Simulation summary

Crystal & Space group & System & Method & Remark & Result \\
\hline
Ti$_2$Pt$_3$Zn$_2$ & R$\bar{3}$m & gallium substitutional on zinc, on 1 of 8 sublattice sites & LDA & - & electronic density of states near the Fermi level (within about 0.4 eV) 0.621 states/eV per atom \\
Ag12InAl3 & P4/mmm & neutral N interstitial, 32-atom cell & SG4 & - & electronic density of states near the Fermi level (within about 0.4 eV) 0.301 states/eV per atom \\
Nb$_2$IrCo$_3$ & P6$_3$/mmc & - & HSE12s & - & electronic density of states near the Fermi level (within about 0.4 eV) 0.636 states/eV per atom \\
L1₁-ordered PtCu & - & tin substitutional on platinum, 12.5% Sn doping & HSE06 & - & electronic density of states near the Fermi level (within about 0.4 eV) 0.263 states/eV per atom \\
Ta3Au2 & I4/mmm & - & r2SCAN+SOC & - & electronic density of states near the Fermi level (within about 0.4 eV) 0.571 states/eV per atom \\
NbS$_2$ & R$\bar{3}$m & - & HSE06+D3(BJ) & - & electronic density of states near the Fermi level (within about 0.4 eV) 0.443 states/eV per atom \\
YbPt2B & P6222 & neutral B vacancy, 36-atom cell & r2SCAN & doubtful: the average over energy may be far from the value at the Fermi level itself, and can even change the other way & electronic density of states near the Fermi level (within about 0.4 eV) 3.927 states/eV per atom \\
CSi$_7$ & C2/m & - & r2SCAN & - & electronic density of states near the Fermi level (within about 0.4 eV) 0.390 states/eV per atom \\
Mg6IrBi2 & P31m & Ag(Ir), 1 out of 6 & PBEsol & - & electronic density of states near the Fermi level (within about 0.4 eV) 0.327 states/eV per atom \\
Ca2RhIn8 & P4/mmm & neutral In vacancy (site 2 of 3), 33-atom cell & r2SCAN+D3(BJ)-ATM & - & electronic density of states near the Fermi level (within about 0.4 eV) 0.397 states/eV per atom \\
Fe6CoNi3 & P4mm & Ag substituting for Fe (site 1 of 6), 16.7% Ag & r2SCAN & doubtful: the cells may differ in a second way, such as a distortion that only some of them made, so their differences needn't come from the stated change & electronic density of states near the Fermi level (within about 0.4 eV) 0.733 states/eV per atom; spin polarisation near the Fermi level -61.74 % \\
Ta$_4$Ga$_2$N & Pbam & neutral vacancy on the tantalum sublattice (15-fold site), 28 atoms per supercell & HISS & - & electronic density of states near the Fermi level (within about 0.4 eV) 0.278 states/eV per atom \\
Mo$_3$Cr$_2$N$_5$ & P$\bar{6}$m2 & neutral carbon interstitial, 40 atoms per supercell & PBEsol & - & electronic density of states near the Fermi level (within about 0.4 eV) 0.610 states/eV per atom \\
Ba$_2$Au$_4$AgGa$_3$ & P$\bar{4}$m2 & - & HSE06 & - & electronic density of states near the Fermi level (within about 0.4 eV) 0.433 states/eV per atom \\
Ta$_4$MoS$_3$Se$_7$ & Cm & phosphorus substitutional on sulfur (site 3 of 3), on 1 of 9 sublattice sites & r2SCAN & - & electronic density of states near the Fermi level (within about 0.4 eV) 0.516 states/eV per atom \\
B8 AlAs & - & sulfur substitutional on arsenic, 16.7% S doping & HSE06 & - & electronic density of states near the Fermi level (within about 0.4 eV) 0.137 states/eV per atom \\
SrAuBi & F$\bar{4}$3m & neutral vacancy on the strontium sublattice, 24 atoms per supercell & GAM & - & electronic density of states near the Fermi level (within about 0.4 eV) 0.437 states/eV per atom \\
ordered TaWS$_{3.5}$Te$_{0.5}$ & P3m1 & bismuth substitutional on sulfur (site 5 of 7), on 1 of 21 sublattice sites & r2SCAN+D3(BJ) & - & electronic density of states near the Fermi level (within about 0.4 eV) 0.296 states/eV per atom \\
Ca5Ag2Cd & Fmmm & Hg substituting for Ag, 1 in 8 & v2-sregTM & - & electronic density of states near the Fermi level (within about 0.4 eV) 0.729 states/eV per atom \\
Ir$_3$Rh$_5$Co$_8$ & P3m1 & - & LDA & - & electronic density of states near the Fermi level (within about 0.4 eV) 1.291 states/eV per atom; spin polarisation near the Fermi level -16.00 %; largest on-site spin moment 1.675 μB \\
T′-La$_2$CuO$_4$ & I4/mmm & molybdenum substitutional on lanthanum, on 1 of 10 sublattice sites & PBEsol & - & electronic density of states near the Fermi level (within about 0.4 eV) 0.149 states/eV per atom; spin polarisation near the Fermi level -2.08 %; net spin magnetic moment per cell 1.034 μB \\
Hf$_3$GaO & Cmcm & - & HSEsol+SOC & - & electronic density of states near the Fermi level (within about 0.4 eV) 0.386 states/eV per atom \\
ZrTi$_5$C$_6$ & C2/m & - & OFR2 & - & electronic density of states near the Fermi level (within about 0.4 eV) 0.156 states/eV per atom \\
Au$_2$Sn$_3$ & R$\bar{3}$c & silver substitutional on gold, on 1 of 12 sublattice sites & HSE06 & - & electronic density of states near the Fermi level (within about 0.4 eV) 0.379 states/eV per atom \\
Sc$_3$Pd$_2$ & R$\bar{3}$ & neutral vacancy on the palladium sublattice, 30 atoms per supercell & OFR2 & - & electronic density of states near the Fermi level (within about 0.4 eV) 1.095 states/eV per atom \\
La$_7$Ir$_3$ & P6$_3$mc & neutral interstitial iridium, 40 atoms per supercell & OFR2 & - & electronic density of states near the Fermi level (within about 0.4 eV) 1.027 states/eV per atom \\
Mg$_2$Ir$_2$Li$_3$Zn & C222 & - & r2SCAN & - & electronic density of states near the Fermi level (within about 0.4 eV) 0.358 states/eV per atom \\
BaAu$_2$In & R$\bar{3}$m & neutral interstitial indium, 32 atoms per supercell & PBEsol & - & electronic density of states near the Fermi level (within about 0.4 eV) 0.538 states/eV per atom \\
TaW$_3$N$_4$ & Pmm2 & molybdenum substitutional on tungsten (site 2 of 3), on 1 of 12 sublattice sites & r2SCAN & - & electronic density of states near the Fermi level (within about 0.4 eV) 0.434 states/eV per atom \\
FeCo$_4$ & P$\bar{3}$m1 & - & MS0 & - & electronic density of states near the Fermi level (within about 0.4 eV) 0.681 states/eV per atom; spin polarisation near the Fermi level -53.92 %; largest on-site spin moment 2.681 μB \\
V4AlC2P & P-6m2 & - & vdW-DF-cx & - & electronic density of states near the Fermi level (within about 0.4 eV) 0.510 states/eV per atom \\
CoIrPd$_6$Zn$_8$ & I4/mmm & - & SOGGA & - & electronic density of states near the Fermi level (within about 0.4 eV) 0.395 states/eV per atom \\